Computed values

Calculations on rhombohedral Sc₂Mg₃Ga₆Al₉ (R-3m) with DFT-r2SCAN yield an ω_p,mid/ω_p,max (principal values) of 1, a fraction of incident solar radiation absorbed by a flat surface of 23 %, a light transmittance τ_v of a layer of thickness 10 nm under daylight illumination of 10 %, a −Re(ε)/Im(ε) at a wavelength of 532 nm of 0.75, a 532 nm reflectivity of 75 % and a polarization contrast in reflectance at 532 nm of 2 points.
Calculations on tetragonal MgAuZn (P4/nmm) with DFT-r2SCAN yield an ω_p,mid/ω_p,max (principal values) of 1, a fraction of incident solar radiation absorbed by a flat surface of 16 %, a light transmittance τ_v of a layer of thickness 10 nm under daylight illumination of 30 %, a −Re(ε)/Im(ε) at a wavelength of 300 nm of 1.00, a 300 nm reflectivity of 58 % and a polarization contrast in reflectance at 300 nm of 4 points.
Calculations on trigonal Mg₂ScS₃ (P-3m1) with r2SCAN+rVV10 yield an ω_p,mid/ω_p,max (principal values) of 1, a fraction of incident solar radiation absorbed by a flat surface of 68 %, a light transmittance τ_v of a layer of thickness 10 nm under daylight illumination of 61 %, a −Re(ε)/Im(ε) at a wavelength of 1550 nm of 2.68, a 1550 nm reflectivity of 69 % and a polarization contrast in reflectance at 1550 nm of 61 points.
With r2SCAN+rVV10, we obtain for gamma'-molybdenum monocarbide an ω_p,mid/ω_p,max (principal values) of 0.81, a fraction of incident solar radiation absorbed by a flat surface of 34 %, a light transmittance τ_v of a layer of thickness 10 nm under daylight illumination of 16 %, a −Re(ε)/Im(ε) at a wavelength of 633 nm of 0.24, a 633 nm reflectivity of 63 % and a polarization contrast in reflectance at 633 nm of 9 points.
Calculations on Sm2RhAg (Fm-3m) with DFT-r2SCAN yield an ω_p,mid/ω_p,max (principal values) of 1, a fraction of incident solar radiation absorbed by a flat surface of 43 %, a light transmittance τ_v of a layer of thickness 10 nm under daylight illumination of 32 %, a −Re(ε)/Im(ε) at a wavelength of 633 nm of 0.00, a 633 nm reflectivity of 43 % and a polarization contrast in reflectance at 633 nm of 0 points.
Calculations on trigonal In₂AlO₂ (P-3m1) with DFT-r2SCAN yield an ω_p,mid/ω_p,max (principal values) of 1, a fraction of incident solar radiation absorbed by a flat surface of 28 %, a light transmittance τ_v of a layer of thickness 10 nm under daylight illumination of 66 %, a −Re(ε)/Im(ε) at a wavelength of 633 nm of 6.76, a 633 nm reflectivity of 66 % and a polarization contrast in reflectance at 633 nm of 87 points.
Calculations on Ta3Se2 (I4/mmm) with r2SCAN+rVV10 yield an ω_p,mid/ω_p,max (principal values) of 1, a fraction of incident solar radiation absorbed by a flat surface of 46 %, a light transmittance τ_v of a layer of thickness 10 nm under daylight illumination of 32 %, a −Re(ε)/Im(ε) at a wavelength of 633 nm of 0.01, a 633 nm reflectivity of 53 % and a polarization contrast in reflectance at 633 nm of 17 points.
With DFT-r2SCAN, we obtain for cubic NpMn₂ (Fd-3m) an ω_p,mid/ω_p,max (principal values) of 1, a fraction of incident solar radiation absorbed by a flat surface of 36 %, a light transmittance τ_v of a layer of thickness 10 nm under daylight illumination of 20 %, a −Re(ε)/Im(ε) at a wavelength of 633 nm of 0.54, a 633 nm reflectivity of 72 % and a polarization contrast in reflectance at 633 nm of 0 points.